We ran r²SCAN on Sc4Ga2Al5 (P2/m) (remark: metallic, and in good metals electrons carry most of the heat) and found that its B/G ratio is 1.47, its longitudinal acoustic velocity is 6.65 km/s, its speed of sound (transverse waves) is 3.97 km/s, its mean sound velocity v_m is 4.39 km/s, its θ_D is 494 K and its κ_min is 1.2 W/m-K.